Simulation summary

compound, case, theory, remark, result
amorphous ternary oxide containing indium and gallium in a mole ratio of 2 to 1, "O atom (neighbours Ga at 1.92 Å (which has 3 O), In at 2.19 Å (6 O), In at 2.21 Å (5 O), In at 2.42 Å (6 O); 2.7 Å from the defect) at an O vacancy (charge 0; the missing O was bonded to 2 In and 2 Ga; nearest metals Ga at 1.6 Å, Ga at 1.7 Å, In at 2.6 Å, In at 2.8 Å and Ga at 3.4 Å), 1 eV broadening, energy scale calibrated to ZnO's measured peak", r2SCAN with a full core hole, such values missed their lab check; a learned potential made the glass; includes a lasting rearrangement of the glass, onset of the O K-edge absorption (where the cross-section reaches 0.25 Mb) 531.60 eV; centroid of the O K-edge absorption (over 528 to 548 eV) 538.43 eV; peak energy of the O K-edge absorption (1st of 4 peaks) 533.8 eV; peak energy of the O K-edge absorption (2nd of 4 peaks) 539.3 eV; peak energy of the O K-edge absorption (3rd of 4 peaks) 542.2 eV; peak energy of the O K-edge absorption (4th of 4 peaks) 546.9 eV
amorphous ternary oxide containing indium and gallium in a mole ratio of 1 to 1, O atom (of those within 4 Å) whose 1s level changes most at an O vacancy (charge +2), LAK with a full core hole on r2SCAN geometries, such values missed their lab check; a learned potential made the glass; some sites aren't minima in HSE06; some sites include a lasting rearrangement of the glass, "onset of the O K-edge absorption (where the cross-section reaches 0.25 Mb, with 1 eV broadening, calibrated to ZnO's measured peak, mean over the 3 sites where it's bonded to 3 In) 531.07 eV; onset of the O K-edge absorption (where the cross-section reaches 0.25 Mb, with 1 eV broadening, calibrated to ZnO's measured peak, mean over the 9 sites where it's bonded to 3 In and 1 Ga) 531.76 eV; onset of the O K-edge absorption (where the cross-section reaches 0.25 Mb, with 1 eV broadening, calibrated to ZnO's measured peak, mean over the 3 sites where it's bonded to 4 In) 531.50 eV; onset of the O K-edge absorption (where the cross-section reaches 0.25 Mb, with 1 eV broadening, calibrated to ZnO's measured peak, mean over the 9 sites where it's bonded to 1 In and 2 Ga) 532.25 eV; centroid of the O K-edge absorption (over 528 to 548 eV, with 1 eV broadening, calibrated to ZnO's measured peak, mean over 38 sites) 538.43 eV; centroid of the O K-edge absorption (over 528 to 548 eV, with 1 eV broadening, calibrated to ZnO's measured peak, lowest of 38 sites) 537.85 eV"